Computed values

Compound & Case & Theory & Remark & Result \\
\hline
AlN(10-10) surface with every topmost Al capped by one NH2 and every topmost N by one H & C atom (in C6H18N3Sn; bonded to 3 H and N; one of 6 alike) of the adsorbed product of the step N-H* + Sn(NMe2)4 → N-Sn(NMe2)3* + HNMe2, adsorbed at an areal density of 1.08/nm² & HSE06 ΔSCF on r2SCAN+rVV10 geometries & not checked against measurements; the product may have lower forms & C 1s XPS peak shift in binding energy, referenced to the C site bonded to 3 H and N in the gas-phase TDMASn precursor -1.67 eV \\
O-covered W(110) (0.50 ML, threefold sites, 2×1) & C atom (in C2H5Zn; bonded to 2 H, C and Zn) of the adsorbed product of the step ZnEt2 → ZnEt* + Et*, adsorbed at an areal density of 0.88/nm² & RPBE ΔSCF on r2SCAN+rVV10 geometries & not checked against measurements; the product may have lower forms & core-level C 1s binding-energy shift (relative to C bonded to 2 H, C and Zn in gaseous ZnEt2, after adding the adsorbate-free surface's work function) -1.28 eV \\
clean (110) surface of InP & C atom (bonded to 3 H and N; one of 2 alike) of intact adsorbed SiMe3(NMe2), adsorbed at an areal density of 0.68/nm² & HSE06 ΔSCF on r2SCAN+rVV10 geometries & not checked against measurements & C 1s CLS (reference: C bonded to 3 H and 1 N in gaseous TMSDMA) -0.62 eV \\
O-covered Mo(110) (0.50 ML, threefold sites, 2×1) & C atom (in C2H6N; bonded to 3 H and N; C-N 1.46 Å) of reacted Ta(NMe2)5 (split into C8H24N4Ta (on Mo and O) and C2H6N (on Mo)), adsorbed at an areal density of 0.89/nm² & r2SCAN ΔSCF on r2SCAN+rVV10 geometries & not checked against measurements; other products may be lower & C 1s binding energy plus the adsorbate-free surface's work function, minus the 1s binding energy of C bonded to 3 H and N in gas-phase Ta(NMe2)5 -0.30 eV \\
hydroxylated w-ZnO(0001) with a bridging OH coverage of 5.6 nm⁻² & C atom (bonded to H and 2 C; one of 5 alike) of intact adsorbed aniline, adsorbed at an areal density of 0.92/nm² & r2SCAN ΔSCF on r2SCAN+rVV10 geometries & not checked against measurements; the slab has an unscreened polarization field; a bond of the surface opens & carbon 1s core-level binding-energy shift relative to C bonded to H and 2 C in gaseous aniline, a mean over 5 such atoms -1.47 eV; initial-state part of the C 1s shift (relative to C bonded to H and 2 C in gaseous aniline, a mean over 5 such atoms) -0.06 eV; final-state (screening) part of the C 1s shift (relative to C bonded to H and 2 C in gaseous aniline, a mean over 5 such atoms) -1.41 eV \\
amorphous SiO2 bearing 4.1 OH groups per square nanometer & C atom (in C16H41HfN4; bonded to 2 H, N and C; C-N 1.45 Å, C-C 1.52 Å; one of 5 alike) of reacted Hf(NEt2)4 (turned into C16H41HfN4 (with H from the slab, on O)), adsorbed at an areal density of 0.34/nm² & r2SCAN ΔSCF on r2SCAN+rVV10 geometries & not checked against measurements; one small patch, and a learned potential made the glass; the surface is metastable, as it has a lower form; other products may be lower & core-level C 1s binding-energy shift (relative to C bonded to 2 H, N and C in gaseous Hf(NEt2)4, a mean over 8 such atoms) -0.05 eV; initial-state part of the C 1s shift (relative to C bonded to 2 H, N and C in gaseous Hf(NEt2)4, a mean over 8 such atoms) 0.35 eV; final-state (screening) part of the C 1s shift (relative to C bonded to 2 H, N and C in gaseous Hf(NEt2)4, a mean over 8 such atoms) -0.40 eV \\
clean Ru(0001) surface & C atom (in C14H18Ru; bonded to 2 C and Ru, and to Ru of the surface) of reacted Ru(EtCp)2 (rearranged), adsorbed at an areal density of 0.99/nm² & RPBE ΔSCF on r2SCAN+rVV10 geometries & not checked against measurements; other products may be lower & core-level C 1s binding-energy shift (relative to C bonded to H, 2 C and Ru in gaseous Ru(EtCp)2, the higher in binding energy of 2 such, after adding the adsorbate-free surface's work function) -1.09 eV \\
clean (111) surface of Cu2O & C atom (in C5H8N2; bonded to 2 N, and to O of the surface) of reacted 1,3-dimethylimidazol-2-ylidene (turned into C5H8N2O (with O from the slab, with no bond to the surface)), adsorbed at an areal density of 0.81/nm² & HSE06 ΔSCF on r2SCAN+rVV10 geometries & not checked against measurements; another termination may be more stable; the surface is metastable, as it has a lower form; includes a rearrangement of the slab; other products may be lower; less sure, as electrons probably drifted into a level that the hole pulls down & C 1s binding-energy shift from the gas-phase IMe reference (C bonded to 2 N) 3.71 eV \\
In2O3(111) (bixbyite, hydroxylated, bridging OH: 3.4 nm⁻²) & C atom (in C2H6In; bonded to 3 H and In; C-In 2.17 Å) of the adsorbed product of the step O-H* + InMe3 → O-InMe2* + CH4, adsorbed at an areal density of 0.56/nm² & HSE06 ΔSCF on r2SCAN+rVV10 geometries & not checked against measurements; the product may have lower forms & C 1s core-level shift relative to C bonded to 3 H and In in gas-phase InMe3 -1.00 eV \\
clean Pd(111) surface & C atom (bonded to 3 C and Ru) of intact adsorbed Ru(EtCp)2, adsorbed at an areal density of 0.95/nm² & RPBE ΔSCF on r2SCAN+rVV10 geometries & not checked against measurements; partly dissociated, with a bond stretched by over 18% & core-level C 1s binding-energy shift (relative to C bonded to 3 C and Ru in gaseous Ru(EtCp)2, after adding the adsorbate-free surface's work function) -0.21 eV \\
bare NiSi(010), in the setting Pnma, whose b is the shortest axis & C atom (bonded to 3 H and Si; one of 6 alike) of intact adsorbed SiMe3(NHSiMe3), coverage 0.44 per nm² & r2SCAN ΔSCF on r2SCAN+rVV10 geometries & not checked against measurements; the thin slab distorts; the surface is metastable, as it has a lower form; at best metastable, as a reacted form is lower & core-level C 1s binding-energy shift (relative to C bonded to 3 H and Si in gaseous SiMe3(NHSiMe3), after adding the adsorbate-free surface's work function) -0.78 eV; initial-state part of the C 1s shift (relative to C bonded to 3 H and Si in gaseous SiMe3(NHSiMe3), after adding the adsorbate-free surface's work function) 1.60 eV; final-state (screening) part of the C 1s shift (relative to C bonded to 3 H and Si in gaseous SiMe3(NHSiMe3), after adding the adsorbate-free surface's work function) -2.38 eV \\
clean Ge(100)-p(2×2) with buckled dimers & C atom (in C6H18HfN3; bonded to 3 H and N; C-N 1.45 Å; one of 2 alike) of the adsorbed product of the step Hf(NMe2)3* → Hf(NMe2)2* + NMe2* (earlier: Hf(NMe2)4 dissociates at its bond to NMe2), adsorbed at an areal density of 0.78/nm² & r2SCAN ΔSCF on r2SCAN+rVV10 geometries & not checked against measurements; the product may have lower forms & C 1s core-level shift (CLS) vs. C bonded to 3 H and N in gas-phase TDMAH, averaged over 8 such atoms -0.41 eV; initial-state effect on the C 1s CLBE shift, referenced to C bonded to 3 H and N in Hf(NMe2)4 vapor, mean over 8 such atoms 1.33 eV; final-state part of the C 1s binding-energy shift vs. the mean of 8 C atoms bonded to 3 H and N in gas-phase Hf(NMe2)4 -1.74 eV \\
(0001) face of hexagonal-phase La2O3 after hydroxylation, with OH at an areal density of 10.0 nm⁻² & C atom (in C7H12HfNO; bonded to 3 H and N; one of 2 alike) of the adsorbed product of the step O-Hf(C5H5)(NMe2)2* + H2O → O-Hf(C5H5)(NMe2)(OH)* + HNMe2 (earlier: HfCp(NMe2)3 binds at O-H and loses NMe2 as HNMe2), adsorbed at an areal density of 0.83/nm² & HSE06 ΔSCF on r2SCAN+rVV10 geometries & not checked against measurements; one of several forms of this termination; the surface is metastable, as it has a lower form; the product may have lower forms; a little less sure, as it converged slowly & shift in C 1s core-electron binding energy (CEBE) from C coordinated to 3 H and one N in an isolated HfCp(NMe2)3 molecule -1.47 eV \\
clean 4H-SiC(11-20) surface & C atom (in CH3; bonded to 3 H, and to Si of the surface) of reacted SiMe3(NMe2) (split into C4H12NSi (on C and Si) and CH3 (on Si)), adsorbed at an areal density of 0.93/nm² & r2SCAN ΔSCF on r2SCAN+rVV10 geometries & not checked against measurements; other products may be lower & C 1s CLS (reference: C bonded to 3 H and 1 Si in gaseous TMSDMA) -0.87 eV; C 1s XPS binding energy shift due to initial-state effects, relative to C attached to 3 H and Si in N-(trimethylsilyl)dimethylamine (TMSDMA) vapor 0.89 eV; screening part of the carbon 1s core-level shift measured from C with 3 H and one Si as bonded neighbours in SiMe3(NMe2) vapour -1.76 eV \\
β-Si3N4(10-10) with 4.5 NH2 and 4.5 NH per nm² & C atom (bonded to 3 H and In; C-In 2.19 Å) of intact adsorbed InMe3, coverage 0.76 per nm² & r2SCAN ΔSCF on r2SCAN+rVV10 geometries & not checked against measurements & C 1s core-level shift relative to C bonded to 3 H and In in gas-phase InMe3 -1.82 eV; initial-state C 1s chemical shift relative to C bonded to 3 H and In in gaseous trimethylindium (InMe3) -1.03 eV; screening contribution to the C 1s binding-energy shift relative to C bonded to 3 H and In in trimethylindium vapour -0.79 eV \\
surface-hydroxylated m-HfO2(-111) (2.3 OH_t and 2.3 OH_br per nm²) & C atom (bonded to 3 H and C; one of 4 alike) of intact adsorbed SiH2(NEt2)2, adsorbed at an areal density of 0.57/nm² & PBEsol ΔSCF on r2SCAN+rVV10 geometries & not checked against measurements & C 1s core-level shift (CLS) relative to C bonded to 3 H and C in gas-phase SiH2(NEt2)2 -0.75 eV \\